periclase (magnesium oxide), B_O center, q = +3, B relaxed off-site to a vacancy–interstitial-like geometry, no electron–phonon scattering, defect density 1e20 cm⁻³ by HSE06 (partly with r²SCAN force constants) + T-matrix and Boltzmann transport (remark: the same calculation in r2SCAN missed its lab check on dopants that give free carriers) -> κ_lat at room temperature with the defects modeled as pure mass disorder 54.5 W/(m K)
α-gallium nitride, Mo_i center by DFT (r2SCAN) -> dNN(Mo–N) at q = +4 1.76 Å, dNN(Mo–N) at q = +3 2.04 Å, dNN(Mo–N) at q = +2 2.07 Å, dNN(Mo–N) at q = +1 2.24 Å
(100)-oriented Si0.5Ge0.5 (2×1 reconstruction, starting termination of one H per dimer atom, subsequent HCl uptake of 2.4 nm⁻²), recoil ejection of SiCl3 from the surface, entire SiCl3 fragment knocked perpendicularly away from the surface, initially held by 1 Si–Ge bond with its Si atom 1.08 Å lower than the highest atom, lateral cell area 1.22 nm², 0 K by r²SCAN molecular dynamics (remark: not checked against measurements; the threshold for a recoil of one of its atoms alone could be quite different) -> recoil energy at the ejection threshold 3.83 eV, threshold recoil energy as a multiple of the removal energy without relaxation 1.39
perovskite SrTiO3:Ge (1 Ge_Ti per 4 f.u.), P4/m symmetry, under stress-free conditions by HSE06 on r²SCAN+rVV10 geometries (remark: not checked against measurements) -> calculated electronic band gap 3.49 eV
the transition state in the aqueous cleavage of the Ge-Si bond of GeH2(SiH3)-SiH3 (a cluster model of SiGe) by HF with acetic acid, 3 further explicit waters, etchant at 1 mol/L, its parts already together, direct path with no adduct; at this point: Ge-F forms, Ge-Si breaks and 4 H transfers by B3LYP-D4/C-PCM -> germanium–silicon separation along the bond to the leaving group 3.226 Å, magnitude of the imaginary wavenumber 932 cm-1, interatomic distance r(Ge-F) for the developing bond 1.881 Å, entering group–reaction centre–leaving group angle 171 degrees
gaseous Co(SiCl3)(CO)2, name: dicarbonyl(trichlorosilyl)cobalt by ωB97M-V//ωB97X-D3(BJ) (remark: a ground state's spin is unsure; spin-contaminated) -> Cl 3p weight in the hole orbital created by vertical ionization 26 %, Si 3p weight in the hole orbital created by vertical ionization 20 %, Si 3s weight in the hole orbital created by vertical ionization 14 %, Co 3d weight in the hole orbital created by vertical ionization 14 %, Co 4s weight in the hole orbital created by vertical ionization 9 %, C 2p weight in the hole orbital created by vertical ionization 5 %
IGZO (P2/m, #10), (Ga_Zn–Va_Zn) defect complex, Ga and Zn ordered in rows, charge 0, spin 1/2, about Cs symmetry, nucleus: In with 6 O at 2.12 to 2.22 Å, 2.22 Å from the atom with the most spin by r²SCAN on HSE06 geometries (remark: this charge is never the stable one) -> CQ(¹¹⁵In) 142 MHz, N↑ − N↓ in the atom's Voronoi cell -0.005 electrons
gas-phase dissociation SnMeCl2⁺ → SnMeCl⁺ + Cl by ωB97M-V//ωB97X-D3(BJ) (remark: not checked against measurements) -> dissociation energy D_0 3.28 eV
hydroxylated monoclinic ZrO2(-111), with 4.5 bridging OH per nm², reaction Ru(tmm)(CO)3 → Ru(tmm)(CO)2* + CO (Ru(tmm)(CO)3 = tricarbonyl(trimethylenemethane)ruthenium) at a full inhibitor layer of acetic acid (bound by AcOH + OH* → C2H3O2* + H2O; 4.5 per nm²), less one molecule per cell,, 1.33 nm² cell, gas at 10 Pa by transition-state theory on HSE06-D3(BJ)//r²SCAN+rVV10 (remark: not checked against measurements; no saddle was found; the products lie above the transition state; with estimated vibrations) -> log10 of the net turnover frequency in s⁻¹ at 150 °C, neglecting competing reactions -12.2, log10 of the net turnover frequency in s⁻¹ at 250 °C, neglecting competing reactions -9.9, log10 of the net turnover frequency in s⁻¹ at 350 °C, neglecting competing reactions -8.3
amorphous SiO2 with 4.1 OH per nm², reaction O-H* + Mo(PhEt)2 → O-Mo(PhEt)(PhEt·H)* (Mo(PhEt)2 = bis(ethylbenzene)molybdenum) at a full inhibitor layer of bis(dimethylamino)dimethylsilane (bound by SiMe2(NMe2)2 + H* → SiC4H12N* + C2H7N; 2.1 per nm²), 1.45 nm² cell by ωB97M-V//r²SCAN+rVV10 (remark: not checked against measurements; one patch of a glass that a learned potential made; the slab has a lower form) -> ΔE‡ relative to the separated reactants 1.59 eV, ΔE‡ (from the adsorbed state) 2.60 eV, reaction energy before product desorption, relative to the separated reactants 0.43 eV
H-terminated Si(111) (one H per top Si atom) with 5.2 H per nm² replaced by F, removal of one surface atom as SiF4(g), surface unit cell of 1.15 nm² by RPBE//r²SCAN+rVV10 (remark: not checked against measurements; an upper bound) -> minimum removal energy over the sites sampled, any ligands coming from the surface 4.25 eV
amorphous In-Zn oxide (In:Zn = 1:3), interstitial H (charge 0; as H on metal; nearest metals Zn at 1.8 Å, Zn at 1.8 Å, Zn at 2.4 Å, Zn at 3.0 Å and Zn at 3.1 Å) by HSE06 on r²SCAN geometries (remark: not checked against measurements; a learned potential made the glass; the structure isn't a minimum in HSE06; this form is never the stable one in HSE06) -> standard deviation σ of the entire In, Ga and H hyperfine pattern in ESR 15.4 mT, standard deviation of the full EPR spectrum due to In, Ga and H hyperfine splittings excluding the largest-contributing nucleus 5.5 mT, spin-density participation ratio normalised to a cell of about 150 atoms 0.045